a shorted capacitor of wurtzite Zn0.67Mg0.33O (0001) between Al-ended RhAl(001) electrodes, 8 cation planes thick, ordered alloy with zigzag chains of the rarer cation, CsCl-type RhAl strained to fit the film, single domain / PBEsol with a finer k-mesh on r2SCAN+rVV10 geometries (remark: the same calculation in HSE06 missed its lab check; the electrode is strained by up to 5.8%; an interface reacted; a band edge is near the Fermi level in r2SCAN+rVV10, so carriers may spill into the film) / electron barrier height for polarization directed away from the interface -0.92 eV / φBn at the interface where P points from the film into the electrode -0.40 eV / p-type Schottky barrier with polarisation pointing away from the interface 2.53 eV / hole SBH at the interface on the head side of the polarization vector 2.00 eV